Computed values

PBEsol run on Hf2ReZn [Fm-3m] finished: calculated band gap = 0.00 eV
r2SCAN run on Ni4Al3Si [P2_1] finished: magnetic moment per atom = 0.00 μB per atom
HSE06 run on CsScRu(CN)6 [F-43m] finished: calculated lowest direct bandgap = 4.42 eV, calculated E_gap with SO coupling = 4.16 eV
r²SCAN+rVV10 run on Zr15Ag2Hg2Sn [P42/m] finished: average volume per atom = 21.4 Å³ per atom
LDA run on PdCu5Sb3 [Pmmn] finished: shear modulus G = 42 GPa, Young's modulus E = 113 GPa
r2SCAN run on Ba9Ge3N10(0001) surface [P6_3/m] finished: ionisation energy = 2.23 eV
r2SCAN run on Ca3Y2Ti3O12 [Ia-3d] finished: calculated density = 3.87 g/cc, E_hull (compound itself excluded from the hull) = 19 meV per atom, atomisation energy per atom = 6.67 eV per atom
RPBE run on IrSb(10-10) surface [P6_3/mmc], slab: large finished: E_ads(H) from RPBE = -0.39 eV, E_ads(S) from RPBE = -0.21 eV, RPBE adsorption energy difference E_ads(H) − E_ads(S) = -0.18 eV